Q: What does VASP (PBEsol with hybrid band edges) give for Cu2O doped to 10^18 cm⁻³ with lithium, grown at 1100 °C in 10^−2 bar of hydrogen with the anion chemical potential a fraction 0.7 of the way from the anion-poor to the anion-rich limit, and subsequently annealed at 400 °C (remark: hydrogen from H2 or its compound with the anion, whichever gives it the lower chemical potential)?
A: The acceptor energy level is 0.145 eV and the log10 concentration at the solubility limit (at./cm³) is 21.25.